HSE06 run on rock-salt MnO (Fm-3m), temperature: 300 finished: 4ph share of the total scattering rate of heat-carrying phonons at 300 K (HSE06 phonon BTE) = 20.0 %, Λ at κ_cum/κ_L = 0.5 (HSE06 phonon BTE, 300 K) = 52.4 nm